- α-gallium nitride, complex of Mn at the Ga position and Be at the Ga position, charge +1, spin 1, about Cs symmetry, nucleus: Ga with 4 N at 1.92 to 2.02 Å, 3.16 Å from the atom with the most spin, mean of 2 alike: HSE06 (remark: the isotropic part lacks core polarization) isotropic ⁶⁹Ga hyperfine coupling a 36.1 MHz, axial ⁶⁹Ga hyperfine coupling b (A∥ = a + 2b) 1.94 MHz